We ran r2SCAN+rVV10 on the (110) facet of PdPb2 (I4/mcm, no. 140) and found that its work function is 4.00 eV.
When TiCoCuSn (F-43m, no. 216) is calculated with DFT (r2SCAN), the volume is 14.3 Å³/atom.